When LuPb2 (I4/mmm) is calculated with r2SCAN+rVV10, the formation energy from the elements is -0.20 eV/atom.